{"compound": "monoclinic C2As2F12N2Te4", "space_group": "P21/c, no. 14", "system": "external pressure of 0.5 GPa", "method": "rVV10", "theoretical band gap [eV]": 1.4}
{"compound": "tetragonal Sc3Rh2Pt intermetallic", "space_group": "P4/mmm, no. 123", "system": "-3% equibiaxial strain in (001), other strain components zero", "method": "HISS", "theoretical band gap [eV]": 0.0}